First-principles data

Within DFT (r2SCAN), a sheet of ZrSnSe4 (-1.6% biaxial strain in its plane) is found to have a vacuum work function of 5.9 eV.
Within DFT (PBE), ordered Sn$_{0.5}$Si$_{0.5}$O$_2$ [P2$_1$] (at 1.5 GPa) is found to have a lattice constant a of 5.266 Å, a b of 4.287 Å, a lattice constant c of 7.766 Å, a crystal density of 3.994 g cm⁻³, an average nearest-neighbor distance of 1.751 Å and a shortest Si–X distance (X in the first shell) of 1.627 Å.